Calculated properties

- a parallel bilayer of H-MoTe2 in AbA AbA stacking, under a vertical pressure of 2 GPa, sites lettered from the bottom, anions in capitals: DFT (LDA) (remark: not checked against measurements) relative enthalpy ΔH with respect to AbA BcB stacking 193.02 meV per unit cell, vertical distance between the nearest atomic planes of adjacent layers 3.869 Å
- R_h^h-stacked bilayer WS2 (AbA AbA), at 4 GPa vertical pressure, sites listed from the bottom up, capitals for anions: HSE06-D3(BJ) on r²SCAN+rVV10 geometries (remark: not checked against measurements; sensitive to the layer spacing, which this method didn't relax) relative enthalpy ΔH with respect to AbA BcB stacking 249.02 meV per unit cell
- a parallel bilayer of MoS2 midway between AbA BcB and AbA CaC stacking, under a vertical pressure of 1 GPa, sites lettered from the bottom, anions in capitals: optB86b-vdW (remark: not checked against measurements; sensitive to the choice of valence shells) relative enthalpy ΔH with respect to AbA BcB stacking 21.52 meV per unit cell, vertical distance between the nearest atomic planes of adjacent layers 3.034 Å
- stack of two identically oriented MoSe2 monolayers with an interlayer registry halfway between AbA BcB and AbA CaC, at 2 GPa vertical pressure, sites listed from the bottom up, capitals for anions: r²SCAN+rVV10 (remark: not checked against measurements) relative enthalpy ΔH with respect to AbA BcB stacking 27.24 meV per unit cell, vertical distance between the nearest atomic planes of adjacent layers 3.133 Å
- stack of two identically oriented WSe2 monolayers with an interlayer registry halfway between AbA BcB and AbA CaC, at 4 GPa vertical pressure, sites listed from the bottom up, capitals for anions: rev-vdW-DF2 (remark: not checked against measurements; sensitive to the choice of valence shells) relative enthalpy ΔH with respect to AbA BcB stacking 41.88 meV per unit cell, vertical distance between the nearest atomic planes of adjacent layers 2.948 Å